DFT results

- Hg4CdZnS2Se4 (Cm): DFT-r2SCAN formation energy referenced to the Cmc21 phases of CdHg2SSe2 and ZnHg2SSe2 2.497 meV atom⁻¹
- InPt6Pd2 (Imm2): DFT-PBEsol bulk modulus K 243 GPa
- (11-20)-oriented AlGa4PSb4 surface (R3m), 4.2 Å film: DFT-r2SCAN average nearest-neighbor distance 2.512 Å, film thickness (nucleus to nucleus) 2.855 Å, shortest interatomic distance d_min 2.287 Å
- Mg3Cd3S2Se4 (P3m1), Hg substituting for Cd (next to 3 S and 1 Se), 1 in 12: DD-r2SCANH calculated width of the largest electronic gap close to E_F 2.527 eV, calculated gap between the highest occupied and lowest unoccupied levels 2.527 eV
- InLa2Ge (Amm2): PET-OMat-S (machine-learned potential) min. optical phonon freq. at Γ (imag. as negative) 72.09 cm^-1
- La2Cu3AuAs4 (P-4m2): DFT-PBEsol (remark: doubtful) density of states within about 0.4 eV of the Fermi energy 0.241 states/eV per atom
- Ba2SrZn2Ga2 (R-3m), (11-20) surface, 11.2 Å film: HISS (remark: doubtful: it includes the strain energy of another functional's geometry) surface energy 0.62 J m-2
- GeBi4Te7 (P-3m1), substitutional Rh impurity at the Bi site (site 2 of 2), 1 in 16: SCAN (remark: doubtful: it includes the strain energy of another functional's geometry) substitutional energy 0.06 eV
- (11-20)-oriented V4N2PAs surface (P-6m2), 6.0 Å film: HSEsol electron work function 4.69 eV
- Al3MgSrSi (P3m1): DFT-HSE06 density of states within about 0.4 eV of the Fermi energy 0.286 states/eV per atom
- ordered Ta0.75Nb0.25Se2 (P-3m1): DFT (LDA) density of states within about 0.4 eV of the Fermi energy 0.490 states/eV per atom, formation energy referenced to the P-3m1 phases of TaSe2 and NbSe2 -1.274 meV atom⁻¹
- AlMn (P4/mmm), substitutional Au impurity at the Al site, 1 in 16: DFT-PBEsol unit-cell edge length a 2.719 Å, lattice constant c 3.492 Å, mean distance between the dopant and its 12 nearest neighbours 2.665 Å, relative change in volume per atom 1.323 %
- AlCdCl4 (P-1), 2D sheet, 2 layers: HSE06+D3 m_e* 0.83 m_e
- ordered Ta8Al0.5Ga0.5 (C2/m): BEEF-vdW calculated electronic band gap 0.00 eV
- AlYN2 (P-4m2), substitutional Ge impurity at the Al site, 1 in 8: DFT-r2SCAN calculated width of the largest electronic gap close to E_F 1.014 eV, calculated gap between the highest occupied and lowest unoccupied levels 0.000 eV
- (110)-oriented AlMoNbTi surface (P4mm), 4.6 Å film: v2-sregTM electron work function 4.81 eV
- Ru2Ba3NaO9 (P-3m1), substitutional Ca impurity at the Ba site (site 1 of 2), 1 in 6: DFT-r2SCAN substitutional energy 0.68 eV
- TaMoS3Te (Pm), As substituting for S (site 1 of 6), 1 in 12: DFT-r2SCAN (remark: doubtful: it includes the strain energy of another functional's geometry) substitutional energy 1.77 eV
- (110)-oriented Al2Ca4N surface (I41/amd), 5.1 Å film: DFT-HSE06 (remark: doubtful: it includes the strain energy of another functional's geometry) surface energy 0.93 J m-2
- Zn2Ni4Ti3Hf3 (I4/mmm): DFT-r2SCAN (remark: doubtful: the cell and its end members may not have kept one structure) formation energy referenced to the P4/mmm phases of Ti3Ni2Zn and Hf3Ni2Zn 12.17 meV atom⁻¹
- TiWNb2C4 (R3m): DFT-PBEsol formation energy per atom -0.55 eV/atom
- In3Al5PAs7 (Cm), neutral P interstitial, 48-atom cell: DFT-HSE06 calculated width of the largest electronic gap close to E_F 0.625 eV, calculated gap between the highest occupied and lowest unoccupied levels 0.000 eV
- SnPd5Mg6 (C2/m), neutral N interstitial defect, 24-atom cell, from the pure elements: r2SCAN+rVV10 (remark: doubtful: it includes the strain energy of another functional's geometry) ΔE_f 0.48 eV
- AlCo2Ge (Fm-3m), substitutional Si impurity at the Al site, 1 in 8: HSEsol density of states within about 0.4 eV of the Fermi energy 0.206 states/eV per atom, near-E_F spin polarization 9.71 %, M_tot per cell 12.89 Bohr magnetons, maximum local spin moment 1.024 Bohr magnetons
- zinc blende CdS, substitutional Ge impurity at the S site, 1 in 16: DFT-r2SCAN unit-cell edge length a 5.911 Å, mean distance between the dopant and its 4 nearest neighbours 2.643 Å, relative change in volume per atom 1.195 %
- Ta2MnS6 (C2/m): r2SCAN+D3(BJ) formation energy per atom -1.09 eV/atom
- KSrRhH6 (F-43m), Ir substituting for Rh, 1 in 8: DFT-HSE06 calculated width of the largest electronic gap close to E_F 4.244 eV, calculated gap between the highest occupied and lowest unoccupied levels 4.244 eV
- thortveitite-type In2Ge2O7 (C2/m), Bi substituting for Ge, 1 in 6: DFT-PBEsol substitutional energy 3.68 eV
- Zr2Hf2C3O (R-3m), substitutional N impurity at the O site, 1 in 4: DFT-PBEsol density of states within about 0.4 eV of the Fermi energy 0.266 states/eV per atom
- Co2HfSc (P4/mmm), neutral vacant Hf site, 32-atom cell: r2SCAN+rVV10 density of states within about 0.4 eV of the Fermi energy 0.481 states/eV per atom, near-E_F spin polarization 10.41 %, M_tot per cell 6.67 Bohr magnetons, maximum local spin moment 1.144 Bohr magnetons
- (110)-oriented HgAg2GeS2Se2 surface (Fmm2), 14.4 Å film: DFT-HSE06 calculated smallest direct gap 1.356 eV
- CuAuMg4 (I422), neutral vacant Au site, 48-atom cell, from the pure elements: optB88-vdW (remark: doubtful: it includes the strain energy of another functional's geometry) ΔE_f 2.01 eV